First-principles data

PBEsol gives Hg2ZnSeTe2 in P3m1 a G_VRH of 16.43 GPa, an E_VRH of 44.14 GPa, a c11 of 72.11 GPa, a c12 of 35.17 GPa, a c13 of 31.92 GPa and a c33 of 81.06 GPa.
SevenNet-0+D3(BJ) (machine-learned potential) gives Cd3PbSe2S2 in C2 a G_VRH of 7.41 GPa, an E_VRH of 21.02 GPa, a maximum phonon frequency at Γ (simulation cell) of 258.3 cm-1, a ΔE_mix vs. I-42m PbCd3Se4 and I-42m PbCd3S4 of -2.608 meV/atom, a ν_H of 0.418 and a longitudinal sound speed in the polycrystalline material of 3.093 km/s.
PET-OMAD-S (machine-learned potential) gives InLaTe2 in Amm2 a G_VRH of 26.12 GPa, an E_VRH of 66.02 GPa, a ν_H of 0.264, a longitudinal sound speed in the polycrystalline material of 3.428 km/s, a transverse acoustic velocity v_T in polycrystalline form of 1.942 km/s and a Debye temperature from elastic constants of 205.8 K.
PBEsol predicts that Al6CuRu in Fm-3m has a G_VRH of 28.59 GPa, an E_VRH of 79.82 GPa, a c11 of 206.1 GPa, a c12 of 88.86 GPa, a c44 of 16.87 GPa and a ν_H of 0.396.
PET-OMAD-S (machine-learned potential) predicts that TiW in P4/nmm has a G_VRH of 51.47 GPa, an E_VRH of 139.6 GPa, a c11 of 256.6 GPa, a c12 of 135.9 GPa, a c13 of 126.5 GPa and a c33 of 190.1 GPa.
MACE-MPA-0 (machine-learned potential) predicts that Co4FeZr in F-43m has a G_VRH of 64.27 GPa, an E_VRH of 173.5 GPa, a c11 of 265.8 GPa, a c12 of 155.9 GPa, a c44 of 71.36 GPa and a maximum phonon frequency at Γ (simulation cell) of 340.7 cm-1.
PET-OMat-S (machine-learned potential) gives Al2CuZr2 in P4/mbm (remark: doubtful: the cell is unstable against strain in DFT) a G_VRH of 55.17 GPa, an E_VRH of 141.4 GPa, a c11 of 140.6 GPa, a c12 of 109.0 GPa, a c13 of 73.73 GPa and a c33 of 174.8 GPa.
HISS predicts that Co3RuZr2 in R-3m has a G_VRH of 51.25 GPa, an E_VRH of 142.0 GPa, a c11 of 311.5 GPa, a c12 of 183.8 GPa, a c13 of 148.3 GPa and a c33 of 278.3 GPa.
MACE-MPA-0 (machine-learned potential) gives Cd7S5SeTe in R3m a G_VRH of 24.30 GPa, an E_VRH of 64.43 GPa, a c11 of 91.42 GPa, a c12 of 47.77 GPa, a c13 of 44.66 GPa and a c33 of 96.93 GPa.
SevenNet-0 (machine-learned potential) predicts that W2NbVC2 in Pm has a G_VRH of 76.69 GPa, an E_VRH of 206.2 GPa, a ν_H of 0.344, a longitudinal sound speed in the polycrystalline material of 5.254 km/s, a transverse acoustic velocity v_T in polycrystalline form of 2.560 km/s and a Debye temperature from elastic constants of 367.4 K.
PET-OMAD-S (machine-learned potential) gives Ga2InP2Sb in Imm2 a G_VRH of 29.00 GPa, an E_VRH of 75.40 GPa, a ν_H of 0.300, a Vickers hardness H_V from an empirical formula of 4.379 GPa, a longitudinal sound speed in the polycrystalline material of 4.516 km/s and a transverse acoustic velocity v_T in polycrystalline form of 2.414 km/s.
PET-OMAD-S (machine-learned potential) gives ZnCaOTe in P63mc a G_VRH of 30.14 GPa, an E_VRH of 77.01 GPa, a c11 of 111.6 GPa, a c12 of 47.55 GPa, a c13 of 30.27 GPa and a c33 of 87.57 GPa.